Computed values

Task: estimate the PBEsol on HSE06 geometries result for yttrium-site copper in cubic Y2O3 (+1 charge state, spin-1/2, at the Y site with 6 O neighbors at an average distance of 2.28 Å, near-C1 symmetry).
Answer: N↑ − N↓ summed over all Cu atoms 0.01 electrons, N↑ − N↓ summed over all O atoms 1.01 electrons and N↑ − N↓ summed over all Y atoms -0.02 electrons

Q: What does HSE06 hybrid DFT give for zinc-site copper complexed with zinc-site silicon in zincite (ZnO) (spin-1/2 center with charge +2 and roughly C1 symmetry)?
A: The N↑ − N↓ summed over all Cu atoms is 0.77 electrons, the N↑ − N↓ summed over all O atoms is 0.22 electrons, the N↑ − N↓ summed over all Si atoms is 0.00 electrons and the N↑ − N↓ summed over all Zn atoms is 0.01 electrons.